Computed values

At the r2SCAN level, the (101) surface of Ir2AuSi2 (I4/mmm) (3.5 Å film) shows a work function of 4.4 eV.